formula & symmetry & system & theory & result \\
\hline
Ti3MoIr2 & Cmmm & +0.5% biaxial strain in the (001) plane & r2SCAN meta-GGA & longest Ti–X distance (X = first-shell neighbor) 2.712 Å; ε_⊥ (normal to the (001) plane) -0.470 % \\
TiSi2-type TiGe2 & - & (100) plane strained biaxially by -2% & r2SCAN meta-GGA & longest Ti–X distance (X = first-shell neighbor) 2.921 Å; ε_⊥ (normal to the (100) plane) 0.896 % \\
C49 TiSi2 & Cmcm & (100) plane strained biaxially by -1% & r2SCAN meta-GGA & longest Ti–X distance (X = first-shell neighbor) 2.799 Å; ε_⊥ (normal to the (100) plane) 0.599 % \\
TiNb5 & Cmmm & pressurized to 2.5 GPa & r2SCAN meta-GGA & longest Ti–X distance (X = first-shell neighbor) 2.869 Å; volume strain ε_V -1.493 % \\
Ti5Te & Cmmm & at 12 GPa & GGA-PBEsol & longest Ti–X distance (X = first-shell neighbor) 3.048 Å; volume strain ε_V -8.491 % \\
TiMoReS6 & Cm & pressurized to 1.5 GPa & r²SCAN+D3(BJ) & longest Ti–X distance (X = first-shell neighbor) 2.438 Å; volume strain ε_V -3.028 % \\
TiWCoCu & Pmmm & +2% [001] uniaxial strain & r2SCAN meta-GGA & longest Ti–X distance (X = first-shell neighbor) 2.748 Å \\
Ti3Mn & Immm & pressurized to 6 GPa & r2SCAN meta-GGA & longest Ti–X distance (X = first-shell neighbor) 3.011 Å; volume strain ε_V -3.816 % \\
B27 TiSi & - & (001) plane strained biaxially by -0.5% & r2SCAN meta-GGA & longest Ti–X distance (X = first-shell neighbor) 2.750 Å; ε_⊥ (normal to the (001) plane) 0.251 % \\